DFT results

We ran rev-vdW-DF2 on an atom of hydrogen bound to the silicon-terminated (10-12) face of TaSi2 already covered with 19.6 fluorine atoms per square nanometer (1.53 nm² of surface per periodic cell) (remark: the surface itself rearranges; the layer rearranges into a lower form than its reference; an adsorbed state may be short-lived; the layer has a lower arrangement that the search missed; may include a further rebuilding of the surface) and found that its shortest bond from adsorbate H to surface Si is 1.68 Å and its shortest bond from adsorbate H to surface Ta is 1.84 Å.

We ran rev-vdW-DF2 on atomic H on NiSi2(111), Si termination, precovered by 15.6 Si per nm² (1.15 nm² of surface per periodic cell) and found that its shortest bond from adsorbate H to surface Si is 1.51 Å.